{"compound": "amorphous In-Zn-O with In:Zn = 1:1", "system": "hydroxyl's O at interstitial H (charge +1)", "method": "r2SCAN ΔSCF", "remark": "a learned potential made the glass; without the cell's charged background, about 0.2 eV higher per unit of positive charge; some sites aren't minima in HSE06; most sites include a lasting rearrangement of the glass", "avg. ΔBE(O 1s) (15 sites, vs. mean O BE of the defect-free film) [eV]": 1.50, "O 1s core-level binding energy shift relative to the O average in the defect-free film (minimum over 15 sites) [eV]": 0.65, "shift in O 1s core-electron binding energy (ΔCEBE) from the O average of the film without defects, maximum of 15 sites [eV]": 2.15, "O 1s core-level binding energy shift relative to the O average in the defect-free film, averaged over the 5 sites bonded to 2 In and 1 Zn [eV]": 1.37, "site-averaged O 1s CLS in 3-fold indium coordination (4 sites, site BE minus mean O BE in the defect-free film) [eV]": 1.58, "O 1s core-level binding energy shift relative to the O average in the defect-free film, averaged over the 3 sites bonded to 1 In and 2 Zn [eV]": 1.79}
{"compound": "low-density amorphous InGaZnO4 (4.75 g/cm³)", "system": "O atom (neighbours Ga at 1.83 Å (which has 4 O), Ga at 1.85 Å (4 O), In at 2.18 Å (5 O), In at 2.40 Å (6 O); 2.96 Å from the defect) at interstitial H (charge -1; as H on metal; nearest metals Ga at 1.6 Å, In at 2.9 Å, Zn at 2.9 Å, In at 3.1 Å and Zn at 3.1 Å)", "method": "HSE06 ΔSCF on r2SCAN geometries", "remark": "not checked against measurements; a learned potential made the glass; the structure isn't a minimum in HSE06; usually not the lowest form at this charge; includes a lasting rearrangement of the glass; without the cell's charged background, about 0.2 eV higher per unit of positive charge", "O 1s chemical shift in binding energy, referenced to the average of all O sites in the defect-free film [eV]": 0.01}
{"compound": "amorphous In-Ga-Zn oxide (In:Ga:Zn = 1:3:6)", "system": "O atom (neighbours Zn at 1.85 Å (which has 3 O), Zn at 1.90 Å (4 O), Zn at 1.94 Å (4 O); 2.64 Å from the defect) at an O vacancy holding one H (charge +1; as H on metal; the missing O was bonded to 1 In, 1 Ga and 1 Zn; nearest metals Ga at 2.0 Å, Zn at 2.3 Å, In at 2.7 Å, Zn at 3.3 Å and Zn at 3.5 Å)", "method": "HSE06 ΔSCF on r2SCAN geometries", "remark": "not checked against measurements; a learned potential made the glass; includes a lasting rearrangement of the glass; without the cell's charged background, about 0.2 eV higher per unit of positive charge", "O 1s chemical shift in binding energy, referenced to the average of all O sites in the defect-free film [eV]": -0.10}
{"compound": "In-Ga-Zn oxide (amorphous, 2:1:1 metal atomic ratio)", "system": "O atom (neighbours Ga at 1.85 Å (which has 4 O), In at 2.10 Å (5 O), In at 2.17 Å (5 O); 2.63 Å from the defect) at an O vacancy holding one H (charge +1; as H on metal; the missing O was bonded to 2 In and 2 Zn; nearest metals Zn at 1.8 Å, Zn at 2.0 Å, In at 2.3 Å, In at 2.6 Å and Ga at 3.4 Å)", "method": "HSE06 ΔSCF on r2SCAN geometries", "remark": "not checked against measurements; a learned potential made the glass; without the cell's charged background, about 0.2 eV higher per unit of positive charge", "O 1s chemical shift in binding energy, referenced to the average of all O sites in the defect-free film [eV]": 0.63}
{"compound": "In-Ga-Zn oxide (amorphous, 10:1:1 metal atomic ratio)", "system": "O atom (neighbours Zn at 1.91 Å (which has 4 O), In at 2.04 Å (5 O), In at 2.10 Å (5 O); 3.45 Å from the defect) at an O vacancy holding one H (charge -1; as H on metal; the missing O was bonded to 2 In and 1 Ga; nearest metals Ga at 2.0 Å, In at 2.7 Å, In at 3.0 Å, In at 3.1 Å and In at 3.4 Å)", "method": "r2SCAN ΔSCF", "remark": "not checked against measurements; a learned potential made the glass; it may ionize in a larger cell; metals trap two of the electrons, and in HSE06 such forms are almost never as stable as charge +1; includes a lasting rearrangement of the glass; without the cell's charged background, about 0.2 eV higher per unit of positive charge", "O 1s chemical shift in binding energy, referenced to the average of all O sites in the defect-free film [eV]": -0.34}
{"compound": "In-Ga-Zn oxide (amorphous, 1:4:1 metal atomic ratio)", "system": "O atom (neighbours Ga at 1.83 Å (which has 4 O), Ga at 1.92 Å (5 O), Ga at 1.98 Å (5 O)), defect-free, quenched sample 1", "method": "LAK ΔSCF on r2SCAN geometries", "remark": "not checked against measurements; a learned potential made the glass", "O 1s chemical shift in binding energy, referenced to the average of all O sites in the defect-free film [eV]": -0.30}
{"compound": "Rh(111) (clean surface)", "system": "O atom (bonded to C, and to Rh of the surface) of intact adsorbed EtCOOH, coverage 1.01 per nm²", "method": "r2SCAN ΔSCF on r2SCAN+rVV10 geometries", "remark": "not checked against measurements", "core-level O 1s binding-energy shift (relative to O bonded to C in gaseous EtCOOH, after adding the adsorbate-free surface's work function) [eV]": -0.74, "initial-state part of the O 1s shift (relative to O bonded to C in gaseous EtCOOH, after adding the adsorbate-free surface's work function) [eV]": 2.22, "final-state (screening) part of the O 1s shift (relative to O bonded to C in gaseous EtCOOH, after adding the adsorbate-free surface's work function) [eV]": -2.96}
{"compound": "In-Ga-Zn oxide (amorphous, 4:2:3 metal atomic ratio)", "system": "O atom (neighbours Zn at 1.92 Å (which has 3 O), Ga at 2.10 Å (5 O), In at 2.10 Å (5 O), In at 2.58 Å (6 O); 3.3 Å from the defect) at an O vacancy (charge 0; the missing O was bonded to 1 In, 1 Ga and 1 Zn; nearest metals Ga at 1.5 Å, In at 1.7 Å, Zn at 2.3 Å, In at 3.2 Å and Zn at 3.4 Å)", "method": "LAK ΔSCF on r2SCAN geometries", "remark": "not checked against measurements; a learned potential made the glass", "O 1s chemical shift in binding energy, referenced to the average of all O sites in the defect-free film [eV]": -0.08}